HISS run on orthorhombic GdSi (010) surface (Pnma), 5.8-Å-thick slab (remark: doubtful: it includes the strain energy of another functional's geometry) finished: surface energy = 1.2 J/m2
mBEEF run on orthorhombic Zn2YGe2 (001) surface (Cmcm), 4.0-Å-thick slab (remark: doubtful: it includes the strain energy of another functional's geometry) finished: surface energy = 0.8 J/m2